PBEsol run on YNbSi (No. 139) finished: lowest optical phonon at the zone centre (negative if imaginary) = 116.3 cm⁻¹
PBEsol run on Hf3NbV8 (No. 8), neutral interstitial hydrogen, 36-atom cell, μi = μi(pure element) (remark: doubtful: it relaxed to a cell whose proportions differ from the given one's by over 8%) finished: formation energy = -0.92 eV
r²SCAN run on Nb2VAu2 (No. 139), (001) surface, 22.8 Å thick finished: density of states within about 0.2 eV of the Fermi level = 0.801 states/eV per atom
r²SCAN run on Zr8C3N2 (No. 12), (110) surface, 16.7 Å thick finished: surface energy = 2.16 J/m2
r²SCAN run on Ti2NSb (No. 194), (10-10) surface, 13.9 Å thick finished: work function = 3.48 eV
vdW-DF-cx run on YScIr (P31m), Hf substituting for Y, 1 in 9 finished: density of states within about 0.4 eV of the Fermi level = 0.978 states/eV per atom
HSE06 run on Hf4ZnInC2 (P-6m2), (11-20) surface, 6.5 Å film finished: work function = 3.30 eV
PET-OMat-S (machine-learned potential) run on La3Bi2Te (No. 164), neutral tellurium vacancy, 24-atom cell, μi = μi(pure element) finished: formation energy = 4.16 eV
r²SCAN run on Ca2CdSb2 (Pnma), (001) surface, 8.7 Å film finished: ionization potential = 3.33 eV
vdW-DF3-opt2 run on hexagonal InGaO3 (No. 194), copper-for-gallium substitution, 1 out of 6 finished: substitution energy = 3.97 eV
HSE06 run on Ta2NbIn2Se6 (No. 155), (10-11) surface, 15.2 Å thick (remark: doubtful: it includes the strain energy of another functional's geometry) finished: surface energy = 0.83 J/m2
rev-vdW-DF2 run on HfAl, (110) slab, around 12 angstroms thick, outermost hafnium swapped out for tantalum finished: work function = 4.15 eV